The etch step (*O)SiF3 + HF(g) + MeOH(g) → *OH + CH3OH(g) + SiF4(g) (HF breaking the last Si-O back bond, with MeOH as the proton's relay; once the site has reacted with 2 HF) on (101)-oriented α-cristobalite SiO2 with 4.9 single surface silanol groups per square nanometer (1.63 nm² cell) was studied in transition-state theory on rev-vdW-DF2//r2SCAN+rVV10 (remark: r2SCAN+rVV10 missed its lab check on barriers; the products lie above the transition state; the saddle may be that of another motion), where its log10 of the rate constant in s⁻¹ for reaction from the adsorbed state at 25 °C equals 0.9, its log10 of the rate constant in s⁻¹ for reaction from the adsorbed state at 250 °C equals 5.4 and its log10 of the rate constant in s⁻¹ for reaction from the adsorbed state at 600 °C equals 7.8.